{"compound": "Ti2SSe3", "space_group": "Pm", "method": "rev-vdW-DF2", "remark": "doubtful: it includes the strain energy of another functional's geometry", "formation energy per atom [eV per atom]": -1.22}
{"compound": "indium gallium antimonide In4Ga3Sb7", "space_group": "R3m", "method": "DFT (r2SCAN)", "formation energy per atom [eV per atom]": -0.21}
{"compound": "niobium cobalt platinum silicide NbCoPtSi2", "space_group": "I-4m2", "method": "DFT (r2SCAN)", "formation energy per atom [eV per atom]": -0.49}
{"compound": "Hf3TaRh2 intermetallic", "space_group": "P4/mmm", "method": "vdW-DF2", "formation energy per atom [eV per atom]": -0.59}
{"compound": "CaInO2I", "space_group": "C2/m", "method": "DFT (LDA)", "formation energy per atom [eV per atom]": -2.19}
{"compound": "potassium hafnium zirconium telluride K3Hf2ZrTe6", "space_group": "Cm", "method": "DFT (PBEsol)", "remark": "doubtful: it relaxed to a cell whose proportions differ from the given one's by over 8%", "formation energy per atom [eV per atom]": -0.91}
{"compound": "Mg4VSbAs6", "space_group": "Cm", "method": "DFT (r2SCAN)", "formation energy per atom [eV per atom]": -0.35}
{"compound": "CaAg2TiS4", "space_group": "I-4", "method": "OFR2", "formation energy per atom [eV per atom]": -1.06}
{"compound": "YPt3Ga4 intermetallic", "space_group": "P4/mmm", "method": "DFT (PBEsol)", "formation energy per atom [eV per atom]": -0.78}
{"compound": "titanium vanadium carbide Ti2VC3", "space_group": "P-3m1", "method": "RPA@r²SCAN", "formation energy per atom [eV per atom]": -0.78}
{"compound": "cesium mercury zirconium sulfide Cs2Hg3Zr2S8", "space_group": "P-1", "method": "MACE-MPA-0 (machine-learned potential)", "formation energy per atom [eV per atom]": -0.91}
{"compound": "Sc3SiC", "space_group": "Pm-3m", "method": "DFT (r2SCAN)", "formation energy per atom [eV per atom]": -0.82}
{"compound": "cubic spinel Zn2GeO4", "method": "MACE-MPA-0 (machine-learned potential)", "formation energy per atom [eV per atom]": -1.65}
{"compound": "Mg3ZnZr4Rh4 intermetallic", "space_group": "I4mm", "method": "DFT (LDA)", "remark": "doubtful: it includes the strain energy of another functional's geometry", "formation energy per atom [eV per atom]": -0.52}
{"compound": "Hf3ZrTi2N6", "space_group": "P-6m2", "method": "hybrid DFT (HSE06)", "remark": "doubtful: it includes the strain energy of another functional's geometry", "formation energy per atom [eV per atom]": -1.71}
{"compound": "BaPt5 intermetallic", "space_group": "P6/mmm", "method": "DFT (r2SCAN)", "formation energy per atom [eV per atom]": -0.57}
{"compound": "vanadium tungsten carbide V2W3C5", "space_group": "Amm2", "method": "r²SCAN+D3(BJ)", "formation energy per atom [eV per atom]": -0.19}
{"compound": "ZrCuAl5 intermetallic", "space_group": "P4/mmm", "method": "DFT (r2SCAN)", "formation energy per atom [eV per atom]": -0.31}
{"compound": "K2HfTeO6", "space_group": "Fm-3m", "method": "SevenNet-l3i5 (machine-learned potential)", "formation energy per atom [eV per atom]": -2.08}
{"compound": "GaAlB3N5", "space_group": "R3m", "method": "MS0", "formation energy per atom [eV per atom]": -0.82}
{"compound": "IrNiCu intermetallic", "space_group": "P3m1", "method": "hybrid DFT (HSE06)", "formation energy per atom [eV per atom]": -0.02}
{"compound": "Cd2Zn3S4Se", "space_group": "R3m", "method": "DFT (r2SCAN)", "formation energy per atom [eV per atom]": -0.88}
{"compound": "In4Al3P2Sb5", "space_group": "R3m", "method": "vdW-DF-cx", "remark": "doubtful: it includes the strain energy of another functional's geometry", "formation energy per atom [eV per atom]": -0.10}
{"compound": "calcium magnesium selenide Ca2MgSe3", "space_group": "P-3m1", "method": "DFT (r2SCAN)", "formation energy per atom [eV per atom]": -2.01}